Crystal	Case	Functional	Remark	Result
a-InGaZnO4 obtained at a quenching rate of 270 K ps⁻¹	O atom (bonded to 2 In and 1 Ga at 1.81 to 2.09 Å), sample 4, generated by quenching, no defect introduced	HSE06 on r²SCAN geometries	such values missed their lab check; a learned potential made the glass	C_Q(¹⁷O) 4.73 MHz
non-crystalline Ga2O3	O atom (bonded to 3 Ga at 1.87 to 1.94 Å), sample 2, generated by quenching, no defect introduced	r²SCAN with semicore states	such values missed their lab check; a learned potential made the glass	C_Q(¹⁷O) 5.99 MHz
amorphous In-Ga-Zn oxide (In:Ga:Zn = 1:3:2)	O atom (neighbours Ga at 1.91 Å (which has 4 O), Ga at 1.95 Å (4 O), Zn at 2.01 Å (4 O), In at 2.29 Å (5 O); 2.62 Å from the defect) at an O vacancy (charge 0; the missing O was bonded to 2 In, 1 Ga and 1 Zn; nearest metals In at 1.4 Å, Ga at 1.6 Å, In at 2.5 Å, Zn at 2.6 Å and Ga at 3.7 Å)	r²SCAN	such values missed their lab check; a learned potential made the glass	C_Q(¹⁷O) -1.58 MHz; asymmetry parameter of the nuclear quadrupole interaction 0.77
amorphous In-Ga-Zn oxide (In:Ga:Zn = 1:1:4)	O atom (bonded to 1 In and 3 Zn at 1.94 to 2.14 Å), defect-free, quenched sample 4	HSE06 on r²SCAN geometries	such values missed their lab check; a learned potential made the glass	C_Q(¹⁷O) 3.19 MHz
amorphous In-Zn oxide (In:Zn = 1:3)	O atom (bonded to 4 Zn; 3.55 Å from the defect) at interstitial H (charge +1; as a hydroxyl; nearest metals Zn at 2.3 Å, Zn at 2.4 Å, Zn at 2.5 Å, Zn at 2.6 Å and Zn at 2.7 Å)	LAK on r²SCAN geometries	such values missed their lab check; a learned potential made the glass	C_Q(¹⁷O) 2.07 MHz
amorphous In-Zn oxide (In:Zn = 1:1)	O atom (bonded to 2 In and 1 Zn; 3.42 Å from the defect) at interstitial H (charge +1; as a hydroxyl; nearest metals Zn at 2.5 Å, Zn at 2.6 Å, Zn at 2.6 Å, Zn at 2.7 Å and Zn at 2.7 Å)	LAK on r²SCAN geometries	such values missed their lab check; a learned potential made the glass; the structure isn't a minimum in HSE06; includes a lasting rearrangement of the glass	C_Q(¹⁷O) 4.01 MHz
a-In-Ga-O (cation ratio In:Ga = 3:1)	O atom (bonded to 3 In and 1 Ga at 1.90 to 2.33 Å), sample 3, generated by quenching, no defect introduced	HSE06 on r²SCAN geometries	such values missed their lab check; a learned potential made the glass	C_Q(¹⁷O) -1.89 MHz
amorphous mixed oxide of indium, gallium and zinc in the atomic proportions 3:1:1	O atom (bonded to 2 In and 1 Ga; 3.82 Å from the defect) at interstitial H (charge +1; as a hydroxyl; nearest metals Ga at 2.5 Å, Zn at 2.6 Å, In at 2.7 Å, In at 2.9 Å and In at 3.1 Å)	LAK on r²SCAN geometries	such values missed their lab check; a learned potential made the glass; the sign means little, as η is near 1	C_Q(¹⁷O) -3.23 MHz
a-In-Zn-O (cation ratio In:Zn = 2:1)	O atom (bonded to 2 In and 2 Zn; 3.70 Å from the defect) at interstitial H (charge -1; as a hydroxyl; nearest metals Zn at 2.3 Å, Zn at 2.5 Å, In at 2.7 Å, In at 2.9 Å and In at 2.9 Å)	r²SCAN	such values missed their lab check; a learned potential made the glass; it may ionize in a larger cell; metals trap two of the electrons, and in HSE06 such forms are almost never as stable as charge +1; includes a lasting rearrangement of the glass	C_Q(¹⁷O) 1.98 MHz; asymmetry parameter of the nuclear quadrupole interaction 0.40
a-In-Ga-O (cation ratio In:Ga = 1:5)	O atom (bonded to 3 Ga; 2.46 Å from the defect) at an O vacancy (charge +2; the missing O was bonded to 3 Ga; nearest metals Ga at 1.7 Å, Ga at 2.1 Å, Ga at 2.2 Å, Ga at 2.4 Å and Ga at 3.2 Å)	LAK on r²SCAN geometries	such values missed their lab check; a learned potential made the glass	C_Q(¹⁷O) 3.59 MHz
amorphous mixed oxide of indium, gallium and zinc in the atomic proportions 3:2:1	O atom (bonded to 2 In and 2 Zn; 3.39 Å from the defect) at an O vacancy holding one H (charge -1; as H on metal; the missing O was bonded to 2 In, 1 Ga and 1 Zn; nearest metals Ga at 2.1 Å, In at 2.1 Å, Zn at 2.4 Å, In at 2.5 Å and In at 3.6 Å)	LAK on r²SCAN geometries	such values missed their lab check; a learned potential made the glass; metals trap two of the electrons, and in HSE06 such forms are almost never as stable as charge +1; includes a lasting rearrangement of the glass; the sign means little, as η is near 1	C_Q(¹⁷O) 1.38 MHz
a-In-Ga-O (cation ratio In:Ga = 2:1)	O atom (bonded to 1 In and 2 Ga at 1.92 to 2.13 Å), sample 2, generated by quenching, no defect introduced	r²SCAN with semicore states	such values missed their lab check; a learned potential made the glass	C_Q(¹⁷O) -3.50 MHz